Simulation summary

## ordered Mg0.5Zn0.5Se (P-4m2, tetragonal), Ta_Mg, chemically ordered alloy
r²SCAN+rVV10 results
remark: the spin is unsure
Ta site-projected magnetic moment inside the PAW augmentation sphere, defect charge +1: 1.29 Bohr magnetons
Ta site-projected magnetic moment inside the PAW augmentation sphere, defect charge 0: 1.66 Bohr magnetons
Ta site-projected magnetic moment inside the PAW augmentation sphere, defect charge -1: 1.24 Bohr magnetons